[PBEsol] Cu4Zn2SiGeS8 (space group Pm): reciprocal of the direction-averaged inverse hole effective mass = 0.492 mₑ, G_H = 36.98 GPa, Young's modulus E in the Hill approximation = 97.25 GPa, Voigt-Reuss-Hill Poisson ratio ν_VRH = 0.315, longitudinal sound speed in the polycrystalline material = 5.633 km s⁻¹
[MACE-MPA-0 (machine-learned potential)] MoMn2Al (space group Fm-3m, No. 225), -3% biaxial strain parallel to (001): ΔE vs. the undeformed cell = 20.36 meV atom⁻¹, mean biaxial stress (tension positive) = -8.114 GPa
[r²SCAN] InScO3 (space group R32, No. 155): reciprocal of the direction-averaged inverse hole effective mass = 1.435 mₑ
[LDA] BiTeS (space group C2/m): lowest zone-center optical phonon frequency (negative if imaginary) = 33.04 cm-1
[PBEsol] Y3ScO (space group Pm-3m, No. 221): Voigt-Reuss-Hill Poisson ratio ν_VRH = 0.313
[BEEF-vdW] Cu3Au-type Cu3Pt: density of states N(E) averaged over approximately E_F ± 0.4 eV = 0.442 states/eV per atom
[LDA] CaLaCoCu (space group C2, No. 5): density of states N(E) averaged over approximately E_F ± 0.4 eV = 0.793 states/eV per atom
[HSE06] CdZn2SeTe2 (space group P2): calculated energy gap = 1.02 eV